First-principles data

| crystal | space group | system | functional | result |
|---|---|---|---|---|
| hexagonal B2Ir3Tm | P6/mmm | - | r2SCAN | intermediate principal plasma energy normalized to the largest 0.54; integrated solar absorptance A_sol of an optically flat surface 44 %; daylight transmittance at a film thickness of 10 nm 23 %; −ε′/ε″ (633 nm) 0.00; R at 633 nm 53 %; polarization-dependent reflectance difference (633 nm) 21 points |
| tetragonal LuP3Pt7Sr2 | I-4m2 | - | r2SCAN | mass density 12.83 g cm⁻³; energy above the lowest-energy combination of other phases -48 meV atom⁻¹; cohesive energy of the solid 5.57 eV per atom; D(EF) 0.31 per eV per atom |
| Pd5AgTe | P4/mmm | - | r2SCAN | net magnetization 0.00 μ_B/atom |
| monoclinic IrO6Y2 | P21/c | - | r2SCAN | enthalpy of formation -2.47 eV per atom |
| rhombohedral Ba2IrZn | R3m | - | Ziman's formula (on r2SCAN's electron-phonon coupling, with PBEsol's spin-orbit correction) | temperature coefficient of the phonon-limited resistivity at 300 K (r2SCAN, with any spin-orbit correction) 0.341 % per K |
| monoclinic MgSc2Te4 | C2/m | temperature: 300 | HSE06 | lattice contribution to the thermal conductivity at 300 K, maximum over all directions (Boltzmann transport, HSE06) 3.70 W m-1 K-1; isotopically pure mean κL at 300 K (HSE06, BTE) 2.86 W m-1 K-1; 4-phonon to total scattering rate ratio τ_4ph⁻¹/τ_tot⁻¹ for heat-carrying modes at 300 K (HSE06) 5.67 %; phonon mean free path at which the normalized cumulative κL reaches 0.5 (BTE with HSE06, T = 300 K) 29.0 nm; a-axis lattice thermal conductivity at 300 K (BTE, HSE06) 2.08 W m-1 K-1; lattice contribution to the thermal conductivity along b at 300 K (Boltzmann transport, HSE06 hybrid functional) 3.70 W m-1 K-1 |
| orthorhombic Si6TiW2 | C222 | - | r2SCAN, at 300 K with vibrations | vibrationally corrected r²SCAN volume at 300 K 13.63 Å^3/atom |
| rhombohedral Ag3As2CsK2 | R-3m | - | r2SCAN+rVV10 | a-axis lattice thermal conductivity at 300 K (r2SCAN, phonon BTE) 1.15 W m-1 K-1; BTE-calculated b-direction phonon thermal conductivity κph at 300 K in r2SCAN 1.15 W m-1 K-1; κL along c at 300 K (r2SCAN-BTE) 1.13 W m-1 K-1; phonon mean free path at 50% cumulative lattice thermal conductivity at 300 K (BTE, r2SCAN) 18.1 nm; average lattice thermal conductivity κL at 300 K without isotope scattering (Boltzmann transport equation, r2SCAN) 1.14 W m-1 K-1; relative weight of four-phonon processes in the scattering of heat-conducting phonons at 300 K (r2SCAN Boltzmann transport) 14.1 % |
| hexagonal TeZn | P63mc | temperature: 600, bands: hse06, carriers: holes, doping: 19 | AMSET without the carriers' screening of phonons (r2SCAN's bands fitted to HSE06's, with spin-orbit coupling) | μh (AMSET, 600 K) 32 cm2/V·s; μh (AMSET, 600 K, second-best axis) 36 cm2/V·s; fraction of hole scattering due to polar phonons in the pure crystal at 600 K 96 %; polar optical phonon scattering rate of holes in the pure crystal at 600 K 91.8 per ps; hole mobility at p = 10¹⁹ cm⁻³ and 600 K (AMSET) 25 cm2/V·s; p-type conductivity at p = 10¹⁹ cm⁻³ and 600 K (AMSET) 41 S/cm |
| TlSn2Te3 | P-3m1 | - | G0W0@r2SCAN | G0W0/r2SCAN relative band narrowing at EF 0.00 %; occupied band width W_occ (G0W0 starting from r²SCAN) 7.83 eV; quasiparticle residue ZF at the Fermi surface in G₀W₀ starting from r2SCAN 0.736 |
| orthorhombic Ge2W | Pnma | - | revTPSS | enthalpy of formation -0.08 eV per atom |
| W3NiB3 | Cmcm | (113) surface, no spin | r2SCAN | γ_surf 2.99 J/m^2 |
| rhombohedral BiSbTe3 | R3m | - | HSE06+D3 | net magnetization 0.00 μ_B/atom |
| orthorhombic CuO2Pd | Pmna | - | r2SCAN | largest atomic magnetic moment 0.58 Bohr magnetons; magnetic polarization J 0.00 T; energetic preference for ferromagnetism over the lowest-lying alternative ordering -50 meV per magnetic atom |
| orthorhombic B8Mn3Mo3 | Pmm2 | (112) face | r2SCAN | γ_surf 2.03 J/m^2 |
| orthorhombic Cd5OS4 | Cmc21 | - | DD-r2SCANH with spin-orbit coupling | calculated bandgap energy 2.28 eV |